{"compound": "cubic La3CSb", "space_group": "Pm-3m", "method": "DFT-LDA", "density of states within about 0.2 eV of the Fermi level [states/eV per atom]": 0.655, "shear modulus (Hill average) [GPa]": 41.08, "Young's modulus (Hill average) [GPa]": 103.8, "elastic constant C11 [GPa]": 143.9, "elastic constant C12 [GPa]": 37.32, "elastic constant C44 [GPa]": 34.50}
{"compound": "orthorhombic ordered ZrNb0.5Ta0.5N2", "space_group": "Pmm2", "method": "GGA-PBEsol", "resistivity at 300 K [μΩ cm]": 27.6}
{"compound": "orthorhombic CoPdAgIn", "space_group": "Pmmm", "method": "optB88-vdW", "remark": "doubtful: it relaxed to a cell whose proportions differ from the given one's by over 8%", "volume [Å³ per atom]": 16.0}
{"compound": "cubic MnCu4In", "space_group": "F-43m", "system": "+1% uniaxial deformation along [110]", "method": "r2SCAN+rVV10", "net moment [μB per atom]": 0.70}